Rb2TiO3 (rubidium metatitanate) in Cmce by r2SCAN -> crystallographic density Dx 3.71 g/cc, decomposition energy ΔEd (compound minus competing phases) 6 meV atom⁻¹, atomisation energy per atom 5.06 eV/atom
Mg2Hg3S5 in I-4m2 by r2SCAN+rVV10 -> crystallographic density Dx 5.56 g/cc, decomposition energy ΔEd (compound minus competing phases) 54 meV atom⁻¹, atomisation energy per atom 2.88 eV/atom
columbite titanium dioxide by r2SCAN -> crystallographic density Dx 4.33 g/cc, decomposition energy ΔEd (compound minus competing phases) 8 meV atom⁻¹, atomisation energy per atom 6.76 eV/atom; vs observed: density = 4.39 g/cm³ (srilankite); TiO2 (phase not stated): cohesive energy = 1916 kJ/mol (atomization enthalpy from thermochemical formation enthalpies)
NaTa2C3 in P-3m1 by r2SCAN -> crystallographic density Dx 9.29 g/cc, decomposition energy ΔEd (compound minus competing phases) 440 meV atom⁻¹, atomisation energy per atom 6.66 eV/atom, density of states at the Fermi level 0.45 per eV per atom
Rh6In3Sn2B2 in P-62m by r2SCAN -> crystallographic density Dx 9.66 g/cc, decomposition energy ΔEd (compound minus competing phases) 11 meV atom⁻¹, atomisation energy per atom 4.99 eV/atom, density of states at the Fermi level 0.28 per eV per atom
KBaIr in P4/nmm by r2SCAN -> crystallographic density Dx 4.78 g/cc, decomposition energy ΔEd (compound minus competing phases) 569 meV atom⁻¹, atomisation energy per atom 2.98 eV/atom, density of states at the Fermi level 0.62 per eV per atom
CuSiAsTe in Pmn21 by r2SCAN -> crystallographic density Dx 5.28 g/cc, atomisation energy per atom 3.52 eV/atom, density of states at the Fermi level 0.136 per eV per atom
Mo3B2 in P4/mbm by r2SCAN -> crystallographic density Dx 9.05 g/cc, decomposition energy ΔEd (compound minus competing phases) 21 meV atom⁻¹, atomisation energy per atom 6.25 eV/atom, density of states at the Fermi level 0.47 per eV per atom; vs observed: density = 9.07 g/cm³ (tetragonal, theoretical density)
Y3MnCo8 in R3m by r2SCAN -> crystallographic density Dx 7.44 g/cc, decomposition energy ΔEd (compound minus competing phases) 52 meV atom⁻¹, atomisation energy per atom 4.55 eV/atom, density of states at the Fermi level 0.82 per eV per atom
Hf8PTe7Se32 in C2/m by vdW-DF-cx -> crystallographic density Dx 6.60 g/cc, decomposition energy ΔEd (compound minus competing phases) 56 meV atom⁻¹, density of states at the Fermi level 0.19 per eV per atom
Rh5Al2As in Pbam by r2SCAN -> crystallographic density Dx 9.74 g/cc, decomposition energy ΔEd (compound minus competing phases) 47 meV atom⁻¹, atomisation energy per atom 5.39 eV/atom, density of states at the Fermi level 0.68 per eV per atom
Zn8TeSe7 in F-43m by r2SCAN+rVV10 -> crystallographic density Dx 5.40 g/cc, decomposition energy ΔEd (compound minus competing phases) 13 meV atom⁻¹, atomisation energy per atom 2.96 eV/atom